First-principles data

r2SCAN predicts that ZrAuGa2 in #123 (external pressure of 1.5 GPa) has a lattice parameter a of 4.183 angstrom, a unit-cell edge length c of 3.944 angstrom, a mass per unit volume of 10.29 g/cm³, an average nearest-neighbor distance ⟨dNN⟩ of 2.875 angstrom and an average Au-site bond length (12 nearest neighbors) of 2.902 angstrom.
r2SCAN gives AlB2N3 in #44 (uniaxial [010] strain of -0.5%) a lattice parameter a of 2.724 angstrom, a cell parameter along the b axis of 8.135 angstrom, a unit-cell edge length c of 3.923 angstrom, a mass per unit volume of 3.463 g/cm³, an average nearest-neighbor distance ⟨dNN⟩ of 1.612 angstrom and a minimum first-shell coordination distance d_min of Al of 1.818 angstrom.